The (11-23) surface of Ti6ON [P-31c] was studied in r2SCAN meta-GGA, where its work function Φ equals 3.47 eV. Within r2SCAN meta-GGA, CaMgPO3N [Pnma, #62] is found to have a density ρ of 3.04 g/cc, a decomposition energy ΔE_d (compound minus competing phases) of 71 meV per atom and a cohesive energy per atom of 5.42 eV/atom. K3La4InSe8 [R-3m, #166] was studied in r2SCAN+rVV10, where its atomic volume equals 31.7 A^3/atom. Within r2SCAN meta-GGA, SrIr2 [Fd-3m, #227] is found to have a net magnetic moment μ of 0.16 μB per atom. Within r2SCAN meta-GGA, LiBaYS3 [Cmcm, #63] is found to have a net magnetic moment μ of 0.00 μB per atom. Within r2SCAN+rVV10, YBi2ScO8 [P2/c] is found to have a density ρ of 7.40 g/cc, a decomposition energy ΔE_d (compound minus competing phases) of 32 meV per atom and a cohesive energy per atom of 5.26 eV/atom. Within r2SCAN meta-GGA, Ca2LaCd2Ge2O8(AsO4) [I4_1/acd, #142] is found to have a computed bandgap of 2.72 eV. Within HSE06 hybrid DFT, InGeO3 [P-31m] is found to have a computed bandgap of 2.72 eV. Within r2SCAN meta-GGA, Ca3PbS4 [P2_1/m, #11] is found to have a computed bandgap of 2.41 eV. Within r2SCAN meta-GGA, the neutral V(N) defect in TiB4O2N4 [P-1, #2] (N-rich) is found to have a defect formation enthalpy ΔH_f of 6.76 eV. Ag2HfTeO6 [P-31c] was studied in r2SCAN meta-GGA, where its atomic volume equals 14.2 A^3/atom. Within r2SCAN meta-GGA, Hf5Ti2N8 [C2/m, #12] is found to have a density ρ of 10.54 g/cc, a decomposition energy ΔE_d (compound minus competing phases) of 10 meV per atom, a cohesive energy per atom of 7.23 eV/atom and an electronic DOS g(E_F) of 0.24 per eV per atom. La4Ga3 [I-43d, #220] was studied in r2SCAN meta-GGA, where its modulus of rigidity equals 12 GPa and its Young's modulus equals 33 GPa. GaReO4 [C2/m, #12] was studied in HSE06 hybrid DFT, where its net magnetic moment μ equals 0.00 μB per atom. A neutral B vacancy in EuB2O4 [P21/c] was studied in r2SCAN meta-GGA, where its total magnetic moment change ΔM upon vacancy formation equals -3 Bohr magnetons. Within HSE06+D3, AgZn2AlSe4 [I-4, #82] is found to have a computed direct gap E_g^dir of 2.22 eV, a computed band gap including spin-orbit coupling of 2.12 eV, a density ρ of 5.27 g/cc and a decomposition energy ΔE_d (compound minus competing phases) of 20 meV per atom.